DFT results

[PET-OMat-S (machine-learned potential)] indium bismuth phosphide (In8Bi3P5) [I-4m2, #119]: Voigt–Reuss–Hill shear modulus = 19.22 GPa, Young's modulus (Voigt–Reuss–Hill average) = 50.17 GPa, maximum zone-centre vibrational frequency of the computational cell = 271.5 cm^-1, mixing enthalpy with respect to F-43m InP and F-43m InBi = 74.02 meV atom⁻¹, Poisson's ratio (Voigt–Reuss–Hill average) = 0.306, speed of sound (longitudinal, polycrystalline) = 3.485 km s⁻¹